Calculated properties

PBEsol ΔSCF on HSE06 geometries run on fully strained Al₀.₂₅Ga₀.₇₅N on (0001) GaN, Al atom (bonded to 3 N at 1.81 Å; 2.4 Å from the defect's centre; 3.4 Å into the Al0.25Ga0.75N from the interface at the N face (000-1) of GaN) at an N vacancy (charge +3; 4.1 Å into the Al0.25Ga0.75N from the interface at the N face (000-1) of GaN) in a stack (remark: atoms' shifts narrowly missed their lab check; one small model of the interface; the alloy is an ordered stand-in; a final state kept from drawing electrons into an empty level; the frozen core made Al's shifts 12% off in test molecules) finished: XPS binding-energy shift of Al 2p from the same atom's defect-free value = 1.59 eV, Al 2p initial-state shift referenced to the same atom without the defect = 1.69 eV, ΔEB^final(Al 2p), screening term only, vs. the same atom without the defect = -0.10 eV